1. Ce-substituted anatase TiO2 (1 Ce on Ti sites per 16 formula units), stress-free, space group C2, the ideal anatase cell's axes a ≤ b: r2SCAN+rVV10 (remark: this method missed its lab check; the cell is polar, so this may be a frozen ferroelectric's response) c-axis soft-mode contribution normalized to the c-axis ionic dielectric constant 0.17